Calculated properties

Calculations on an In atom (bonded to 5 O; 3.43 Å from the defect) at an O vacancy (charge 0; the missing O was bonded to 2 Ga and 1 Zn; nearest metals Ga at 1.3 Å, Zn at 1.9 Å, Ga at 2.5 Å, Ga at 3.1 Å and Zn at 3.4 Å) in amorphous InGaZnO4 with LAK on r2SCAN geometries (remark: such values missed their lab check, which had only other elements; a learned potential made the glass) yield a ¹¹⁵In C_Q of 152 MHz.